Calculated properties

- KHCl₂ (P2₁/m): rev-vdW-DF2 mean distance from the K site to its 9 nearest neighbours 3.171 Å
- KAuTeSe2 (C2/c): PBEsol mean distance from the K site to its 9 nearest neighbours 3.510 Å